DFT results

r2SCAN meta-GGA gives the vacancy-Zr pair (VO–ZrHf) in monoclinic HfO₂ (charge +2, on the O site with 3 Hf at 2.04 to 2.14 Å, atom: Hf with 6 O at 2.02 to 2.15 Å, 2.3 Å from the defect) a ground-state q_Bader(Hf) of 2.61 e and a Δq_Bader(Hf) relative to the pristine bulk of -0.04 e.